Calculated properties

* diamond-cubic Ge (Fd-3m), interstitial Ta, with the pure elements as reservoirs: HSE (remark: an unsure finite-size correction; a lower state may be missing; a hybrid suits this metal reservoir poorly; not checked against measurements) defect formation energy E^f for a mid-gap Fermi level 4.21 eV, ground-state defect charge for E$_{F}$ − E$_{V}$ = E$_{g}$/2 1 e, formation energy in the +2 charge state with the Fermi level at the valence band maximum 3.63 eV, formation energy in the +1 charge state with the Fermi level at the valence band maximum 3.83 eV, formation energy in the 0 charge state with the Fermi level at the valence band maximum 4.40 eV